formula  system  method  remark  trap energy ET − EV for the +2/+1 transition, with respect to the a-Hf0.5Zr0.5O2 valence band [eV]
an O vacancy near the interface of amorphous Hf0.5Zr0.5O2 on amorphous SiO2  5.6 Å into the amorphous Hf0.5Zr0.5O2 from interface 1, at a site bonded to 3 Zr  TASK  one site in one model; not converged with the cell's size; a lower structure may be missing; the same calculation in HSE06 missed its lab check  3.68